Compound, Symmetry, Theory, Reflectance at 450 nm [%], Reflectance at 550 nm [%], Reflectance at 633 nm [%], Reflectance at 650 nm [%]
TaAl, Cmmm, r2SCAN meta-GGA, 50, 58, 62, 63
B2 EuCd, -, r2SCAN meta-GGA, 49, 44, 46, 48
Zr5Rh2Al4, Pbam, r2SCAN meta-GGA, 55, 56, 57, 58
LaCu4, I-4m2, r2SCAN meta-GGA, 50, 53, 65, 66
Sc2TiNiIr2Al3, Amm2, r2SCAN meta-GGA, 53, 51, 54, 55
ZrZn11Ga, C2/m, r2SCAN meta-GGA, 67, 64, 59, 59
CaSn7, Fm-3m, r2SCAN meta-GGA, 85, 85, 85, 85
Y3Ga4Al4, Immm, r2SCAN meta-GGA, 61, 58, 57, 56
HfPdAl, Pnma, r2SCAN meta-GGA, 48, 49, 56, 57
ZrRuAl, Cmcm, r2SCAN meta-GGA, 48, 50, 47, 47
La2Ir4AgGe3, P-4m2, r2SCAN meta-GGA, 51, 48, 54, 55
ScGa4, Imma, r2SCAN meta-GGA, 70, 71, 73, 73